{"compound": "Ti6ON5", "space_group": "C2/m", "method": "r²SCAN+rVV10", "energy of formation [eV/atom]": -2.16}
{"compound": "In2GeSe", "space_group": "I-42d", "method": "HSE06", "energy of formation [eV/atom]": -0.30}
{"compound": "CdGa2SnAs4", "space_group": "I-42m", "method": "PBEsol", "energy of formation [eV/atom]": -0.18}
{"compound": "TlAcO3", "space_group": "P21/m", "method": "r2SCAN", "energy of formation [eV/atom]": -2.19}
{"compound": "AuInSe2", "space_group": "I-42m", "method": "r2SCAN", "energy of formation [eV/atom]": -0.47}
{"compound": "gadolinium copper oxide", "space_group": "I4/mmm", "method": "r2SCAN", "energy of formation [eV/atom]": -2.88}
{"compound": "La3Pt5", "space_group": "P-62m", "method": "r2SCAN", "energy of formation [eV/atom]": -1.21}
{"compound": "cadmium orthovanadate", "space_group": "Cmce", "method": "r2SCAN", "energy of formation [eV/atom]": -2.03}